Crystal, Space group, Functional, B0 [GPa]
Y2IrNi3, R-3m, GGA-PBEsol, 154
ScMoB2, Amm2, GGA-PBEsol, 212
Ti4Ir3RhSb4, P-43m, r²SCAN, 168
V6RuCo, Pm-3, PET-OMat-S (machine-learned potential), 211